First-principles data

the reaction CH2CHCCH* → CHCHCCH* + H* on Rh(100)
functional: RPBE//rev-vdW-DF2
forward activation barrier from the adsorbed reactant: 0.44 eV
TS energy vs. gas-phase reactant: -2.30 eV